At the DFT-r2SCAN level, orthorhombic Zr₆O₂N [Pnnm] shows a shear modulus of 104 GPa and a tensile modulus of 259 GPa.
At the DFT-r2SCAN level, tetragonal BeCu₂SiTe₄ [I4̄2m] shows a shear modulus of 31 GPa and a tensile modulus of 80 GPa.
At the DFT-r2SCAN level, tetragonal Al₄PtOs₃ [P4/mmm] shows a shear modulus of 110 GPa and a tensile modulus of 286 GPa.
According to r2SCAN+rVV10, monoclinic PdCuSe₂ [C2/m] has a shear modulus of 24 GPa and a tensile modulus of 64 GPa.